Simulation summary

r2SCAN+SOC predicts that Y2RePt3Si4 [P-4m2] (+4.5% biaxial strain in the (001) plane, other dimensions held) has a density of states N(E) averaged over approximately E_F ± 0.2 eV of 0.372 states/eV per atom, an E_strained − E_unstrained of 75.48 meV atom⁻¹ and an average of the two in-plane principal stresses (tension taken as positive) of 14.22 GPa.